First-principles data

formula & space group & case & method & remark & classical capture barrier from the configuration-coordinate curves (electron capture at charge 0) [eV] & Marcus capture barrier (electron capture at charge 0) [eV] \\
\hline
monoclinic HfO2 & P21/c & La on Hf's site next to interstitial Cu, net spin 0 μB at charge 0 and 1 μB at charge -1, in a metastable form at charge 0 & DFT-HSE06 & one charge is never the lowest (negative U); from an extrapolated curve; such barriers missed their lab check, and real ones can be far lower & 0.07 & 0.08 \\